[r²SCAN] ordered Ge0.5Si1.5C3 [Cm, No. 8], ε_biax = +2.4% in the (010) plane: average DOS within approximately ±0.2 eV of the Fermi level = 0.143 states/eV per atom, average in-plane stress (σxx + σyy)/2 (tensile > 0) = 6.840 GPa
[GGA-PBEsol] TaNbCr2Al2C2 [P3m1]: average DOS within approximately ±0.2 eV of the Fermi level = 0.517 states/eV per atom
[r²SCAN] Ba2FeVO6 [Pmm2, No. 25] (remark: doubtful: it includes the strain energy of another functional's geometry): E_f = -2.64 eV/atom
[DFT-LDA] Fe2PtNi [Pmmm, No. 47], +3% equibiaxial strain in (001), other strain components zero: net magnetic moment μ = 1.60 Bohr magnetons per atom